At the DFT-r2SCAN level, Ga5 Mo2 (space group P4/mbm, No. 127) shows a DOS at E<sub>F</sub> of 0.47 per eV per atom.
According to DFT-r2SCAN, B1 Ba2 I1 O3 (space group P-3m1, No. 164) has an enthalpy of formation of -2.86 eV per atom.
At the DFT-r2SCAN level, CsRbCeF6 (space group P-31c) shows an enthalpy of formation of -3.57 eV per atom.
According to DFT-r2SCAN, Cu1 F6 K1 Pd1 (space group P2, No. 3) has a volume of 16.1 Å3/atom.
According to r2SCAN+U, Ca5 Fe5 Mn3 O24 Sr3 (space group P1, No. 1) has a net magnetization of 0.72 μB per atom.
According to DFT-r2SCAN, Fe2Al13 (space group P-1) has a Fe 3d electron count per atom (filled states) of 6.9, an occupied Fe 3d band center relative to the Fermi level of -2.30 eV, an Al 3p electron count per atom (filled states) of 2.1 and an occupied Al 3p band center relative to the Fermi level of -4.45 eV.
According to DFT-r2SCAN, H6 Mn1 Na1 Sr1 (space group F-43m, No. 216) has a Sr quadrupolar coupling magnitude of 9.61 MHz, a highest Sr NQR frequency of 1.60 MHz, an EFG V<sub>zz</sub> (Mn) of 12.7 ×10²¹ V/m², an EFG asymmetry parameter η at the Mn site of 0.00, a Mn quadrupolar coupling magnitude of 101 MHz and a highest Mn NQR frequency of 30.4 MHz.
According to r2SCAN+rVV10, Ba8 Ir2 Rh1 (space group C2/m, No. 12) has a DOS(E<sub>F</sub>) (with SOC) of 0.67 per eV per atom.